First-principles data

With LAK on r2SCAN geometries, we obtain for an H atom (neighbours Zn at 1.69 Å (which has 3 O), Zn at 1.70 Å (4 O); nearest O at 2.44 and 2.62 Å) at interstitial H (charge 0; as H on metal; nearest metals Zn at 1.7 Å, Zn at 1.7 Å, Ga at 2.9 Å, Zn at 3.0 Å and Zn at 3.1 Å) in amorphous oxide of Ga and Zn in the atomic ratio 1:5 (remark: a learned potential made the glass; the structure isn't a minimum in HSE06; this form is never the stable one in HSE06) a local s spin magnetization inside the PAW sphere of 0.091 electrons.
Calculations on a Zn atom (neighbours O at 1.93, 1.95, 2.08 and 2.10 Å; H at 1.79 Å; nearest metal Zn at 2.94 Å; 1.79 Å from the defect) at interstitial H (charge 0; as H on metal; nearest metals Zn at 1.8 Å, Zn at 1.9 Å, Zn at 2.8 Å, Zn at 3.1 Å and Ga at 3.3 Å) in amorphous oxide of Ga and Zn in the atomic ratio 2:1 with r2SCAN (remark: a learned potential made the glass; this form is never the stable one in HSE06) yield a local s spin magnetization inside the PAW sphere of -0.010 electrons, a l = 1 projected spin population in the atom's PAW augmentation sphere of 0.004 electrons and a d component of the site-projected spin magnetisation (PAW sphere) of 0.066 electrons.
With LAK on r2SCAN geometries, we obtain for a Zn atom (neighbours O at 1.96, 1.96 and 2.08 Å; nearest metal Zn at 2.89 Å; 1.95 Å from the defect) at an O vacancy holding one H (charge 0; as H on metal; the missing O was bonded to 1 Ga and 2 Zn; nearest metals Ga at 1.8 Å, Zn at 1.9 Å, Zn at 2.1 Å, Zn at 2.8 Å and Zn at 3.8 Å) in low-density amorphous InGaZnO4 (5.24 g/cm³) (remark: a learned potential made the glass; it may ionize in a larger cell; this form is never the stable one in HSE06) a local s spin magnetization inside the PAW sphere of 0.056 electrons, a l = 1 projected spin population in the atom's PAW augmentation sphere of 0.043 electrons and a d component of the site-projected spin magnetisation (PAW sphere) of 0.006 electrons.
With HSE06 on r2SCAN geometries, we obtain for an In atom (neighbours O at 2.06, 2.08 and 2.08 Å; nearest metal Zn at 3.07 Å; 1.89 Å from the defect) with the most spin in its sphere at an O vacancy holding one H (charge 0; as H on metal; the missing O was bonded to 2 In and 2 Zn; nearest metals In at 1.9 Å, In at 2.2 Å, Zn at 2.3 Å, Zn at 2.5 Å and In at 3.5 Å) in a-InGaZnO (In:Ga:Zn = 1:1:4) (remark: a learned potential made the glass; it may ionize in a larger cell; this form is never the stable one in HSE06) a local s spin magnetization inside the PAW sphere of 0.090 electrons, a l = 1 projected spin population in the atom's PAW augmentation sphere of 0.070 electrons and a d component of the site-projected spin magnetisation (PAW sphere) of 0.012 electrons.
With r2SCAN, we obtain for an In atom (neighbours O at 2.18, 2.21, 2.27, 2.32, 2.34 and 2.45 Å; nearest metal Zn at 3.03 Å; 4.38 Å from the defect) at an O vacancy (charge +1; the missing O was bonded to 1 In and 2 Ga; nearest metals Ga at 1.8 Å, In at 2.0 Å, Ga at 2.2 Å, Zn at 3.4 Å and In at 3.6 Å) in a-InGaZnO (In:Ga:Zn = 2:1:1) (remark: a learned potential made the glass; this form is never the stable one in HSE06) a local s spin magnetization inside the PAW sphere of 0.004 electrons, a l = 1 projected spin population in the atom's PAW augmentation sphere of 0.001 electrons and a d component of the site-projected spin magnetisation (PAW sphere) of 0.000 electrons.
Calculations on an O atom (neighbours Ga at 1.92 Å (which has 5 O), Zn at 1.94 Å (5 O), In at 2.28 Å (5 O), In at 2.29 Å (5 O); 2.97 Å from the defect) at an O vacancy (charge +1; the missing O was bonded to 3 In; nearest metals In at 2.0 Å, In at 2.2 Å, In at 2.8 Å, Ga at 3.3 Å and Ga at 3.9 Å) in a-InGaZnO (In:Ga:Zn = 1:2:1) with HSE06 on r2SCAN geometries (remark: a learned potential made the glass; this form is never the stable one in HSE06) yield a local s spin magnetization inside the PAW sphere of 0.011 electrons and a l = 1 projected spin population in the atom's PAW augmentation sphere of 0.079 electrons.
Calculations on a Ga atom (neighbours O at 1.86, 1.87 and 1.93 Å; nearest metal Ga at 3.04 Å; 1.7 Å from the defect) with the most spin in its sphere at an O vacancy (charge +1; the missing O was bonded to 1 In and 2 Ga; nearest metals Ga at 1.7 Å, In at 2.1 Å, Ga at 2.6 Å, Ga at 2.6 Å and Ga at 3.4 Å) in a-InGaZnO (In:Ga:Zn = 2:3:1) with LAK on r2SCAN geometries (remark: a learned potential made the glass; this form is never the stable one in HSE06) yield a local s spin magnetization inside the PAW sphere of 0.134 electrons, a l = 1 projected spin population in the atom's PAW augmentation sphere of 0.109 electrons and a d component of the site-projected spin magnetisation (PAW sphere) of 0.005 electrons.
With LAK on r2SCAN geometries, we obtain for an In atom (neighbours O at 2.05, 2.12, 2.13, 2.17 and 2.29 Å; nearest metal Ga at 3.06 Å; 5.7 Å from the defect) at an O vacancy (charge +1; the missing O was bonded to 2 Ga and 2 Zn; nearest metals Zn at 1.4 Å, Ga at 1.8 Å, Zn at 2.3 Å, Ga at 2.3 Å and Ga at 3.4 Å) in amorphous In-Ga-Zn oxide (In:Ga:Zn = 1:3:2) (remark: a learned potential made the glass; this form is never the stable one in HSE06) a local s spin magnetization inside the PAW sphere of 0.001 electrons, a l = 1 projected spin population in the atom's PAW augmentation sphere of 0.000 electrons and a d component of the site-projected spin magnetisation (PAW sphere) of 0.000 electrons.
Calculations on an O atom (neighbours Ga at 1.85 Å (which has 3 O), Zn at 1.90 Å (3 O), Zn at 1.97 Å (4 O); 3.13 Å from the defect) at an O vacancy (charge +1; the missing O was bonded to 1 Ga and 2 Zn; nearest metals Ga at 1.7 Å, Zn at 2.0 Å, Zn at 2.1 Å, Zn at 3.0 Å and Ga at 3.5 Å) in a-InGaZnO (In:Ga:Zn = 2:1:3) with HSE06 on r2SCAN geometries (remark: a learned potential made the glass; this form is never the stable one in HSE06) yield a local s spin magnetization inside the PAW sphere of 0.005 electrons and a l = 1 projected spin population in the atom's PAW augmentation sphere of 0.058 electrons.
Calculations on an In atom (neighbours O at 2.09, 2.10, 2.18, 2.26 and 2.28 Å; nearest metal Ga at 2.92 Å; 2.17 Å from the defect) at an O vacancy (charge +1; the missing O was bonded to 1 In and 2 Ga; nearest metals Ga at 1.9 Å, In at 2.2 Å, Ga at 2.4 Å, Ga at 3.4 Å and Ga at 3.7 Å) in amorphous oxide of In and Ga in the atomic ratio 1:5 with r2SCAN (remark: a learned potential made the glass; this form is never the stable one in HSE06) yield a local s spin magnetization inside the PAW sphere of 0.026 electrons, a l = 1 projected spin population in the atom's PAW augmentation sphere of 0.020 electrons and a d component of the site-projected spin magnetisation (PAW sphere) of 0.006 electrons.
Calculations on a Ga atom (neighbours O at 1.86, 1.88 and 1.89 Å; nearest metal Ga at 2.92 Å; 1.85 Å from the defect) with the most spin in its sphere at an O vacancy (charge +1; the missing O was bonded to 3 Ga; nearest metals Ga at 1.8 Å, Ga at 1.8 Å, Ga at 1.9 Å, Ga at 3.4 Å and Ga at 3.5 Å) in non-crystalline Ga2O3 with r2SCAN (remark: a learned potential made the glass; this form is never the stable one in HSE06) yield a local s spin magnetization inside the PAW sphere of 0.129 electrons, a l = 1 projected spin population in the atom's PAW augmentation sphere of 0.118 electrons and a d component of the site-projected spin magnetisation (PAW sphere) of 0.006 electrons.
With LAK on r2SCAN geometries, we obtain for a Ga atom (neighbours O at 1.86, 1.92, 1.92 and 1.94 Å; nearest metal Ga at 2.83 Å; 2.12 Å from the defect) at an O vacancy (charge +1; the missing O was bonded to 3 Ga and 1 Zn; nearest metals Ga at 1.7 Å, Ga at 2.1 Å, Ga at 2.1 Å, Zn at 2.7 Å and Ga at 3.5 Å) in amorphous Ga-Zn oxide (Ga:Zn = 5:1) (remark: a learned potential made the glass; this form is never the stable one in HSE06) a local s spin magnetization inside the PAW sphere of 0.010 electrons, a l = 1 projected spin population in the atom's PAW augmentation sphere of 0.033 electrons and a d component of the site-projected spin magnetisation (PAW sphere) of 0.015 electrons.
With HSE06 on r2SCAN geometries, we obtain for an O atom (neighbours Zn at 2.02 Å (which has 4 O), Zn at 2.07 Å (4 O), In at 2.16 Å (4 O), In at 2.19 Å (5 O); 2.82 Å from the defect) at an O vacancy (charge +1; the missing O was bonded to 2 In and 2 Zn; nearest metals In at 2.0 Å, Zn at 2.2 Å, Zn at 2.6 Å, In at 3.2 Å and In at 3.5 Å) in a-InGaZnO (In:Ga:Zn = 4:2:3) (remark: a learned potential made the glass; it may ionize in a larger cell; this form is never the stable one in HSE06) a local s spin magnetization inside the PAW sphere of 0.013 electrons and a l = 1 projected spin population in the atom's PAW augmentation sphere of 0.061 electrons.
Calculations on an O atom (neighbours Ga at 1.87 Å (which has 3 O), Zn at 2.01 Å (4 O), In at 2.22 Å (5 O), Ga at 2.23 Å (5 O); 2.87 Å from the defect) at an O vacancy (charge +1; the missing O was bonded to 2 Ga and 1 Zn; nearest metals Ga at 1.7 Å, Zn at 2.0 Å, Ga at 2.3 Å, Zn at 3.0 Å and In at 3.1 Å) in a-InGaZnO (In:Ga:Zn = 2:1:2) with r2SCAN (remark: a learned potential made the glass; it may ionize in a larger cell; this form is never the stable one in HSE06) yield a local s spin magnetization inside the PAW sphere of 0.008 electrons and a l = 1 projected spin population in the atom's PAW augmentation sphere of 0.042 electrons.
With r2SCAN, we obtain for an In atom (neighbours O at 2.09, 2.14, 2.18, 2.28 and 2.42 Å; nearest metal In at 3.13 Å; 2.01 Å from the defect) at an O vacancy (charge +1; the missing O was bonded to 2 In and 1 Ga; nearest metals Ga at 1.7 Å, In at 2.0 Å, In at 2.3 Å, Ga at 3.4 Å and Ga at 3.4 Å) in amorphous In-Ga oxide (In:Ga = 1:2) (remark: a learned potential made the glass; this form is never the stable one in HSE06) a local s spin magnetization inside the PAW sphere of 0.043 electrons, a l = 1 projected spin population in the atom's PAW augmentation sphere of 0.028 electrons and a d component of the site-projected spin magnetisation (PAW sphere) of 0.008 electrons.
Calculations on a Zn atom (neighbours O at 1.96, 1.96 and 2.01 Å; nearest metal Zn at 2.65 Å; 1.84 Å from the defect) with the most spin in its sphere at an O vacancy (charge +1; the missing O was bonded to 3 In and 1 Zn; nearest metals Zn at 1.8 Å, In at 2.1 Å, In at 2.2 Å, In at 2.8 Å and Zn at 3.0 Å) in a-InGaZnO (In:Ga:Zn = 5:1:3) with r2SCAN (remark: a learned potential made the glass; it may ionize in a larger cell; this form is never the stable one in HSE06) yield a local s spin magnetization inside the PAW sphere of 0.052 electrons, a l = 1 projected spin population in the atom's PAW augmentation sphere of 0.040 electrons and a d component of the site-projected spin magnetisation (PAW sphere) of 0.002 electrons.
With r2SCAN, we obtain for an In atom (neighbours O at 2.14, 2.14, 2.16, 2.17, 2.23 and 2.28 Å; nearest metal In at 3.25 Å; 4.87 Å from the defect) at an O vacancy holding two H (charge +1; as H2; the missing O was bonded to 3 Ga; nearest metals Ga at 1.8 Å, Ga at 2.2 Å, Ga at 2.3 Å, Ga at 3.3 Å and In at 3.4 Å) in amorphous oxide of In and Ga in the atomic ratio 1:1 (remark: a learned potential made the glass; it may ionize in a larger cell; this form is never the stable one in HSE06) a local s spin magnetization inside the PAW sphere of 0.008 electrons, a l = 1 projected spin population in the atom's PAW augmentation sphere of 0.003 electrons and a d component of the site-projected spin magnetisation (PAW sphere) of 0.001 electrons.
With r2SCAN, we obtain for an O atom (neighbours Zn at 1.92 Å (which has 4 O), In at 2.05 Å (6 O), Zn at 2.11 Å (4 O), In at 2.22 Å (6 O); 2.54 Å from the defect) at interstitial H (charge 0; as H on metal; nearest metals Zn at 1.7 Å, In at 2.3 Å, In at 2.5 Å, In at 3.1 Å and Zn at 3.2 Å) in a-InGaZnO (In:Ga:Zn = 5:1:6) (remark: a learned potential made the glass; the structure isn't a minimum in HSE06; this form is never the stable one in HSE06) a local s spin magnetization inside the PAW sphere of 0.003 electrons and a l = 1 projected spin population in the atom's PAW augmentation sphere of 0.086 electrons.
With r2SCAN, we obtain for an O atom (neighbours Zn at 1.95 Å (which has 4 O), Zn at 1.97 Å (4 O), In at 2.10 Å (6 O), In at 2.38 Å (6 O); 2.36 Å from the defect) at interstitial H (charge 0; as H on metal; nearest metals Zn at 1.7 Å, Zn at 1.8 Å, In at 3.0 Å, In at 3.1 Å and Zn at 3.2 Å) in amorphous oxide of In and Zn in the atomic ratio 1:1 (remark: a learned potential made the glass; the structure isn't a minimum in HSE06; this form is never the stable one in HSE06) a local s spin magnetization inside the PAW sphere of 0.004 electrons and a l = 1 projected spin population in the atom's PAW augmentation sphere of 0.121 electrons.
Calculations on a Ga atom (neighbours O at 1.83, 1.84 and 1.88 Å; nearest metal Ga at 3.16 Å; 1.89 Å from the defect) with the most spin in its sphere at an O vacancy (charge +1; the missing O was bonded to 2 In, 1 Ga and 1 Zn; nearest metals Ga at 1.9 Å, In at 2.4 Å, In at 2.5 Å, Zn at 2.5 Å and In at 3.6 Å) in a-InGaZnO (In:Ga:Zn = 3:1:1) with HSE06 on r2SCAN geometries (remark: a learned potential made the glass; it may ionize in a larger cell; this form is never the stable one in HSE06) yield a local s spin magnetization inside the PAW sphere of 0.081 electrons, a l = 1 projected spin population in the atom's PAW augmentation sphere of 0.075 electrons and a d component of the site-projected spin magnetisation (PAW sphere) of 0.010 electrons.
Calculations on a Ga atom (neighbours O at 1.80, 1.83, 1.86 and 1.93 Å; nearest metal Zn at 3.02 Å; 3.93 Å from the defect) at an O vacancy (charge +1; the missing O was bonded to 1 Ga and 3 Zn; nearest metals Zn at 1.7 Å, Zn at 1.7 Å, Zn at 2.5 Å, Ga at 2.8 Å and Zn at 3.1 Å) in a-InGaZnO (In:Ga:Zn = 1:3:6) with r2SCAN (remark: a learned potential made the glass; this form is never the stable one in HSE06) yield a local s spin magnetization inside the PAW sphere of 0.002 electrons, a l = 1 projected spin population in the atom's PAW augmentation sphere of 0.002 electrons and a d component of the site-projected spin magnetisation (PAW sphere) of 0.001 electrons.
With r2SCAN, we obtain for an In atom (neighbours O at 2.08, 2.10, 2.13, 2.21, 2.35 and 2.56 Å; nearest metal Zn at 3.08 Å; 3.9 Å from the defect) at interstitial H (charge 0; as H on metal; nearest metals Zn at 1.7 Å, Zn at 1.9 Å, Zn at 2.7 Å, In at 3.0 Å and Zn at 3.1 Å) in a-InGaZnO (In:Ga:Zn = 3:1:2) (remark: a learned potential made the glass; the structure isn't a minimum in HSE06; this form is never the stable one in HSE06) a local s spin magnetization inside the PAW sphere of 0.003 electrons, a l = 1 projected spin population in the atom's PAW augmentation sphere of 0.003 electrons and a d component of the site-projected spin magnetisation (PAW sphere) of 0.002 electrons.
With LAK on r2SCAN geometries, we obtain for an O atom (neighbours Ga at 1.85 Å (which has 3 O), Ga at 1.89 Å (4 O), Zn at 1.93 Å (4 O); 3.13 Å from the defect) at an O vacancy (charge +1; the missing O was bonded to 2 Ga and 1 Zn; nearest metals Ga at 1.9 Å, Ga at 1.9 Å, Ga at 3.5 Å, Ga at 3.6 Å and Zn at 3.6 Å) in amorphous oxide of Ga and Zn in the atomic ratio 1:1 (remark: a learned potential made the glass; the structure isn't a minimum in HSE06; this form is never the stable one in HSE06) a local s spin magnetization inside the PAW sphere of 0.005 electrons and a l = 1 projected spin population in the atom's PAW augmentation sphere of 0.060 electrons.
With r2SCAN, we obtain for an O atom (neighbours Ga at 1.87 Å (which has 3 O), Zn at 1.94 Å (5 O), Zn at 2.02 Å (4 O), Zn at 2.32 Å (4 O); 2.11 Å from the defect) at an O vacancy holding one H (charge 0; as H on metal; the missing O was bonded to 1 Ga and 2 Zn; nearest metals Zn at 1.4 Å, Zn at 2.0 Å, Ga at 2.6 Å, Ga at 3.2 Å and Zn at 3.5 Å) in amorphous oxide of Ga and Zn in the atomic ratio 1:2 (remark: a learned potential made the glass; this form is never the stable one in HSE06) a local s spin magnetization inside the PAW sphere of 0.003 electrons and a l = 1 projected spin population in the atom's PAW augmentation sphere of 0.065 electrons.